At the DFT (r2SCAN) level, hydrogen interstitial (H_i) in low-density amorphous InGaZnO$_{4}$, density 5.53 g/cc (-1 charge, hydroxyl H on an O linked to In at 2.26, 2.30, 2.46 Å, next O at 2.24 Å from H) (remark: a learned potential made the glass; this method's wavenumbers just missed their lab check) shows a harmonic O-H stretch wavenumber of 3660 cm-1, a O-H bond length of 0.970 Å and a Bader charge of H of 0.55 e.
At the DFT (r2SCAN) level, amorphous indium gallium zinc oxide (In:Ga:Zn = 3:2:1 in atomic ratio) with interstitial hydrogen (charge state q = +1, hydroxyl with r(O–Zn) = 2.03 Å, r(O–In) = 2.23, 2.24 Å and r(H···O) = 2.05 Å to the next O) (remark: a learned potential made the glass; this method's wavenumbers just missed their lab check) shows a harmonic O-H stretch wavenumber of 3659 cm-1, a O-H bond length of 0.969 Å and a Bader charge of H of 0.57 e.